First-principles data

With DFT (PBEsol), we obtain for the (110) surface of Pt5Ge (C2/m) (4.5 Å film) a vacuum work function of 5.57 eV.

With DFT (LDA), we obtain for Ag$_{3}$Cu$_{7}$(110) surface (P4mm) (7.7 Å film) a vacuum work function of 4.86 eV.

With MS1, we obtain for CrP$_{2}$(100) surface (C2/m) (14.1 Å film) a vacuum work function of 4.56 eV.

With DFT (r2SCAN), we obtain for CaPd$_{2}$NiGa$_{4}$(10-10) surface (R-3m) (4.8 Å film) a vacuum work function of 4.09 eV.

With DFT (PBEsol), we obtain for dhcp FeH(11-20) surface (P6$_{3}$/mmc) (6.5 Å film) a vacuum work function of 4.01 eV.

With HISS, we obtain for Y$_{3}$Pt(001) surface (Pnma) (12.9 Å film) a vacuum work function of 3.46 eV.

Calculations on YZnSn$_{2}$(100) surface (P4/nmm) (8.6 Å film) with optB88-vdW yield a vacuum work function of 3.78 eV.

Calculations on the (11-20) surface of HfNi2As2 (P-3m1) (5.9 Å film) with DFT (PBEsol) yield a vacuum work function of 4.62 eV.

With v2-sregTM, we obtain for CaAg$_{2}$Sn(001) surface (Pmmn) (10.6 Å film) a vacuum work function of 3.39 eV.

With r²SCAN+SOC, we obtain for PdSn(11-20) surface (P6$_{3}$/mmc) (4.1 Å film) a vacuum work function of 4.69 eV.

With DFT (r2SCAN), we obtain for Bf-TiB(100) surface (9.8 Å film) a vacuum work function of 3.89 eV.

Calculations on a (101) film of Ag2In (about 8 Å thick ({610} on the underlying cubic axes)) with hybrid DFT (HSE06) yield a vacuum work function of 4.23 eV.

Calculations on the (100) surface of La3Zn2Ga (Cmmm) (7.8 Å film) with r²SCAN+D3(BJ) yield a vacuum work function of 3.10 eV.

Calculations on PdTeI(001) surface (P4$_{2}$/mmc) (5.6 Å film) with HSE12 yield a vacuum work function of 5.19 eV.

Calculations on Ti$_{2}$Ta$_{2}$C$_{3}$(001) surface (C2/m) (15.5 Å film) with DFT (r2SCAN) yield a vacuum work function of 3.24 eV.

With DFT (PBEsol), we obtain for W$_{2}$Fe$_{3}$P(10-10) surface (P6$_{3}$/mmc) (4.1 Å film) a vacuum work function of 4.83 eV.